First-principles data

| Compound | Symmetry | System | Method | Remark | Result |
|---|---|---|---|---|---|
| gas-phase reaction Lu(OtBu)3 → Lu(OtBu)2 + OtBu | - | - | ωB97M(2)//PBE0-D3(BJ) | not checked against measurements | DH_298 (bond dissociation enthalpy) 443.7 kJ/mol |
| reaction IrO(hfac)* → Ir(hfac)* + O* on Ir(111) | - | hfac: hexafluoroacetylacetonate | optB88-vdW//rev-vdW-DF2 | the same calculation in rev-vdW-DF2 missed its lab check | activation barrier relative to the adsorbed reactant 0.63 eV |
| α-quartz SiO2 | - | zinc atom occupying a silicon lattice site, N↑ − N↓ equivalent to 0 μB at q = 0 and 1 μB at q = -1 | DD-r2SCAN | - | acceptor ionization energy (0/−1) 3.68 eV; (0/−1) acceptor level below the conduction band 6.90 eV |
| glassy In2O3 | - | O atom (bonded to 4 In; 2.60 Å from the defect) at an O vacancy holding two H (charge 0; as two H on metals; the missing O was bonded to 4 In; nearest metals In at 1.8 Å, In at 2.4 Å, In at 2.5 Å, In at 3.1 Å and In at 3.7 Å) | LAK on r2SCAN geometries | such values missed their lab check; a learned potential made the glass | ¹⁷O quadrupolar coupling constant C_Q -1.94 MHz |
| In-doped wurtzite GaN with In on 16.7% of cation sites | - | film orientation (0001), +2% biaxial strain, single quasi-random Ga40In8N48 supercell, mono-domain | LDA | not checked against measurements | piezoelectric coefficient e33 1.15 C/m²; piezoelectric coefficient e31 -0.31 C/m²; piezoelectric coefficient e15 -0.25 C/m²; e31,f -0.64 C/m² |
| the reaction CuCl* + Al* → AlCl* + Cu* on Al-terminated θ-CuAl2(001) precovered with 15.7 Al per nm² | - | 1.46 nm² cell | rev-vdW-DF2 | this method missed its lab check on clean surfaces' barriers; the surface itself rearranges; an adsorbed state may be short-lived; it may split as it lands; the barrier may be too low, as DFT didn't follow the whole path; only an estimate, as no saddle converged | ΔE‡ from the separately adsorbed reactants 0.34 eV |
| cubic Ga1 P1 | F-43m, #216 | Ge_Ga at the (111) CTB, rotational twin, defect charge q = +1 | r2SCAN (VASP) | - | net atomic charge of Ge from Bader analysis, site nearest the fault plane 0.7 e; d_min(Ge–P) at the site closest to the fault plane 2.353 angstrom; off-center displacement of Ge at the site closest to the fault plane 0.01 angstrom; net atomic charge of Ge from Bader analysis, far from the fault 0.7 e; smallest germanium–phosphorus separation well away from the fault 2.351 angstrom; off-center displacement of Ge far from the fault 0.00 angstrom |
| α-Ga2O3 | - | arsenic interstitial, under the most favourable growth conditions for the dopant, Δμ_As = 0 eV relative to the elemental phase | r2SCAN with HSE06 band edges | a lower state may be missing; the guest may have taken a host atom's site; an unsure finite-size correction; not checked against measurements | E_form at the VBM (q = +5) -8.11 eV |
| rearranged form of bare C54-TiSi2(001), after adsorbing 11.5 Cl per nm² | - | reaction Cl(g) → Cl(surface), 1.57 nm^2 surface supercell | RPBE//r2SCAN+rVV10 | not checked against measurements; a rebuilt layer, which a real surface needn't reach | integral reaction energy at this coverage, averaged from zero coverage -3.01 eV |
| Si(nPr)(OMe)3 adsorbed on bare Mo(110) | - | coverage 0.65 per nm², reacted: split into SiC5H13O2 (on Mo) and CH3O (on Mo), 1 Si-O bond opened | vdW-DF2 | the same calculation in r2SCAN+rVV10 missed its lab check; other products may be lower | energy of reactive adsorption from the gas phase, negative for exothermic adsorption -1.35 eV |
| Al(CH3)2Cl2(a) → Al(CH3)2Cl(a) + Cl(a) on CoAl(110)-Al/Co | - | - | rev-vdW-DF2 | this method puts whole depositions too far uphill; a bond is so stretched that an adsorbate may be little more than its pieces; a pose with a barely broken bond is lower | reaction energy with each species adsorbed separately 0.13 eV |
| amorphous gallium zinc oxide (Ga:Zn = 1:1 in atomic ratio) with interstitial hydrogen | - | realization no. 2 of the 162-atom cell, electron chemical potential at the CBM, atomic reference ½H2 | HSE | a learned potential made the glass; the activation energy is too high, to judge by measurements | sum of the lowest formation energy and the long-range migration barrier, charge +1 0.91 eV |
| an extra Na atom in silicon-rich hydrogenated amorphous silicon nitride (SiN:H) with 13% H | - | charge +1, mean over cells' lowest sites | r²SCAN | the glass is a bond-switching model | M_tot 0 μB |
| monoclinic HfO2 | - | tungsten atom occupying a hafnium lattice site, charge -2, spin 1, about C1 symmetry, nucleus: O with 3 Hf at 2.14 to 2.20 Å and 1 W at 2.36 Å, 2.36 Å from the atom with the most spin | HSE | this charge is never the stable one | local p-channel spin population (PAW-sphere projection) 0.011 electrons |
| three-reactant thermal ALD of ruthenium on the Ru(0001) facet, with a Ru(CH2CHCHCH2)(CO)3 dose, then an O2 dose, then a CH3OH dose | - | doses: 10 Pa for 2 s then 100 Pa for 10 s then 100 Pa for 10 s, with 5 s purges | a mean-field microkinetic model on r2SCAN+rVV10//rev-vdW-DF2 (worse than guessing on published processes) | this model missed its lab check; the precursor already loosens a ligand as it lands; the model has no sink for the precursor's carbon, so any that stays limits growth; no sign that the precursor is stable | high-temperature end of the ALD window for a scan from 50 to 400 °C 400 °C |
| F_O defect in a-In-Ga-Zn-O with a cation ratio of In:Ga:Zn = 2:2:1 | - | fourfold oxygen site, In–O bonds of 2.10, 2.11, 2.16 and 2.65 Å before substitution, εF at the CBM, ½F2 and ½O2 as references | HSE | a learned potential made the glass; not checked against measurements; one site in one model; includes a lasting rearrangement of the glass | E_f (q = +1) -0.87 eV; E_f (q = -1) -0.20 eV |
| hexagonal Ge1 Ni2 Sr1 | P63/mmc, #194 | DFT-r2SCAN optimised crystal structure | r2SCAN + Boltzmann transport with a constant mean free path | this method missed its lab check; so anisotropic that a polycrystal's value can lie far from the mean | weak-field ordinary Hall coefficient at 295 K with the magnetic field along the a axis -1.05 ×10⁻¹⁰ m³/C; low-field ordinary Hall coefficient RH at 295 K for B ∥ c 0.609 ×10⁻¹⁰ m³/C; 295 K ordinary Hall coeff. (low field, avg. over directions, − for electrons, + for holes) -0.494 ×10⁻¹⁰ m³/C |
| amorphous InGaZnO4 | - | O atom (bonded to 2 In and 1 Ga; to 3 In and 1 Ga without the defect; 3.59 Å from the defect) at interstitial H (charge -1; as a hydroxyl; nearest metals Ga at 2.5 Å, Ga at 2.7 Å, In at 2.7 Å, Zn at 2.7 Å and Ga at 2.8 Å) | r²SCAN | such values missed their lab check; a learned potential made the glass; it may ionize in a larger cell; metals trap two of the electrons, and in HSE06 such forms are almost never as stable as charge +1; includes a lasting rearrangement of the glass | ¹⁷O quadrupolar coupling constant C_Q 4.96 MHz; quadrupolar asymmetry 0.57 |
| cubic C | Fd-3m, #227 | substitutional copper atom, charge 0, spin 3/2, about Td symmetry, nucleus: C with 4 C at 1.54 to 1.55 Å, 2.96 Å from the atom with the most spin, mean of 12 alike | r2SCAN on HSE06 geometries | - | net spin within the atom's Voronoi cell 0.012 electrons |
| pristine aluminum (111) substrate | - | surface Al atom (bonded to 2 Al, and to C, N and Si of the adsorbate; 2.1 Å above the adsorbate-free surface's top heavy atom) beside the adsorbed product of the step SiMe3* → SiMe2* + Me* (earlier: SiMe3(NMe2) dissociates at its bond to NMe2), adsorption density 0.91 nm⁻² | PBEsol ΔSCF on r2SCAN+rVV10 geometries | its lab check passed, but had no case like this; the product may have lower forms | Fermi-referenced Al 2p3/2 XPS binding energy calibrated to a single measured peak 72.59 eV; Al 2p3/2 binding energy shift relative to the substrate peak -0.06 eV |
| bare Cu(111) | - | reaction [C5H4N]* + HfI4 → I* + [C5H4N]HfI3* at a full inhibitor layer of pyridine (bound by pyridine → C5H4N* + ½ H2; 4.7 per nm²), 1.48 nm² cell, gas at 10 Pa | transition-state theory on optB88-vdW//r2SCAN+rVV10 | not checked against measurements; a higher saddle may lie on the way; from a constrained structure, not a true saddle; with estimated vibrations | log10 of the first-order rate constant for reaction of the adsorbed species, in s⁻¹, at 250 °C -14.7 |
| monoclinic ZrO2 | - | fluorine atom occupying an oxygen lattice site, charge 0, spin 1/2, on the O site with 3 Zr at a mean 2.09 Å, about C1 symmetry, nucleus: Zr with 7 O at 2.07 to 2.29 Å, 3.32 Å from the atom with the most spin | r2SCAN on HSE06 geometries | hardly checked against measurements for such a metal; the orbital term is left out, and may be large; the isotropic part lacks core polarization; in a test radical the isotropic part was over 25% off the all-electron value | axial hyperfine parameter b of ⁹¹Zr (defined by A∥ = a + 2b) -1.84 MHz |
| gas-phase reaction between SiH2Cl2 and CH3 yielding SiHCl2 and CH4 by abstraction | - | - | r2SCAN-D4//ωB97X-D3(BJ) | the same calculation in ωB97M-V missed its lab check on activation energies | H(TS) − H(separated reactants) at 298 K on the doublet (S = 1/2) surface 13.9 kJ/mol |
| NH-terminated TiN(111) (a full NH monolayer on the sites of the next N layer) | - | HfCl4 adsorbed, simulation cell cross-section 0.93 nm² | rev-vdW-DF2//r2SCAN+rVV10 | not checked against measurements | energy of molecular adsorption, with negative values meaning bound -1.31 eV |